Simulation summary

We ran r2SCAN-D4/SMD//B3LYP-D4 on the scission of the germanium–oxygen bond in Ge(OH)2F-OSiH3 (a molecular model for the oxide of SiGe) by H3PO4 in water (explicit solvation by 3 further H2O, 1 mol dm⁻³ etchant, by an associative mechanism) (remark: this method missed its lab check) and found that its Gibbs energy of the first intermediate relative to the separated reactants (adduct, 25 °C) is -21.0 kJ/mol. When Si nitride Si-N scission by H3PO4 (Si(NHSiH3)2(OH)-NHSiH3 cluster, aqueous phase) (explicit solvation by 3 further H2O, 1 mol dm⁻³ etchant, by an associative mechanism) is calculated with ωB97M-V/SMD//B3LYP-D4 (remark: this method missed its lab check), the Gibbs energy of the first intermediate relative to the separated reactants (adduct, 25 °C) is 6.8 kJ/mol, the Gibbs energy of the second intermediate relative to the separated reactants (adduct, 25 °C) is 3.6 kJ/mol and the Gibbs energy of the second transition state relative to the separated reactants (Si-N breaks, 25 °C) is 9.9 kJ/mol. We ran ωB97M-V/SMD//B3LYP-D4 on the cleavage of the In–P bond by HBr in water for the In(OH)2(H2O)-PH2 cluster model of InP (route starting with metal binding of the new group, in 1 M pre-associated etchant with 3 extra explicit solvent waters) (remark: this method missed its lab check; includes the metal's uptake of water; the metal may hold too few waters) and found that its Gibbs energy of the first intermediate relative to the separated reactants (with the bond whole and a new group other than water on the metal, 25 °C) is -73.2 kJ/mol, its Gibbs energy of the second transition state relative to the separated reactants (3 H transfers, 25 °C) is 22.4 kJ/mol and its Gibbs energy of the second intermediate relative to the separated reactants (with the bond whole and a new group other than water on the metal, 25 °C) is -32.4 kJ/mol. We ran ωB97M-V/SMD//B3LYP-D4 on Si-Si bond cleavage in SiF3-SiH(SiH3)2 (a cluster model of silicon) by F⁻ in aqueous solution (explicit solvation by 3 further H2O, 1 mol dm⁻³ etchant, by an associative mechanism) (remark: this method missed its lab check) and found that its Gibbs energy of the first intermediate relative to the separated reactants (adduct, 25 °C) is -29.1 kJ/mol, its Gibbs energy of the second transition state relative to the separated reactants (Si-O forms, 25 °C) is -10.2 kJ/mol, its Gibbs energy of the second intermediate relative to the separated reactants (adduct, 25 °C) is -15.3 kJ/mol, its Gibbs energy of the third transition state relative to the separated reactants (Si-Si breaks, 25 °C) is 24.7 kJ/mol, its Gibbs energy of the third intermediate relative to the separated reactants (with the bond broken and a new group on the center, 25 °C) is 6.4 kJ/mol and its Gibbs energy of the product complex relative to the separated reactants (25 °C) is -126.7 kJ/mol.